DFT results

DFT (PBE) run on In2Al3As4Sb(11-20) [R3m, #160], 6.4 Å thick film finished: electron affinity = 4.68 eV
DFT (PBEsol) run on In2AlAs3(100) [Imm2, #44], 6.3 Å thick film finished: electron affinity = 4.73 eV
vdW-DF-C09 run on SnGeSeTe [R3m], (11-20) surface, 19.1 Å film finished: electron affinity = 4.13 eV
optB88-vdW run on Cd2SeTe(11-20) [R3m, #160], 9.1 Å thick film finished: electron affinity = 4.20 eV
DFT (r2SCAN) run on rh-indium(III) oxide(0001), 14.6 Å thick film finished: electron affinity = 4.85 eV [experimental value: In2O3 (Ia-3): electron affinity = 4.5 eV]
vdW-DF-C09 run on InGaO3(0001) [R-3, #148], 18.8 Å thick film finished: electron affinity = 4.65 eV
DFT (LDA) run on SnSSe [P63mc], sheet, 1 layer (remark: doubtful) finished: electron affinity = 5.58 eV
WC run on gallium(III) nitride, (110) thin film, ca. 8 Å thick, outermost gallium exchanged for indium finished: electron affinity = 4.46 eV